DFT results

With rVV10, we obtain for ZrTiPSe2 (P2/m, #10) a bulk modulus of 52 GPa. With PET-OMat-S (machine-learned potential), we obtain for ordered Ga2Te0.5S1.5Se (Cm, #8) a bulk modulus of 24 GPa. Calculations on RbMgAuSe2 (P2/c, #13) with SevenNet-l3i5 (machine-learned potential) yield a bulk modulus of 17 GPa. Calculations on BiSbSeTe2 (P2/m, #10) with DFT-LDA yield a bulk modulus of 40 GPa.